Computed values

Hg<sub>2</sub>Zn<sub>5</sub>S<sub>5</sub>Se<sub>2</sub> (R3m); SG4 (remark: doubtful: it includes the strain energy of another functional's geometry); formation enthalpy -0.51 eV/atom
MgCdSi<sub>2</sub>As<sub>4</sub> (Aem2); PBEsol+D3(BJ) (remark: doubtful: it includes the strain energy of another functional's geometry); formation enthalpy -0.09 eV/atom